Simulation summary

- B<sub>4</sub>Rh<sub>5</sub>Sr<sub>2</sub> (Fmmm, no. 69): r2SCAN pressure derivative of the highest mode frequency 6.4 cm-1/GPa, mode Grüneisen parameter of the highest-frequency phonon 1.53, minimum phonon Gruneisen parameter with a low-frequency cutoff of 50 cm-1 0.8, elastic bulk modulus 159 GPa
- AgMg2InS4 (I-42m): r2SCAN (remark: signs depend on the cell's orientation) r<sub>63</sub> 1.81 pm/V, r<sub>41</sub> 1.30 pm/V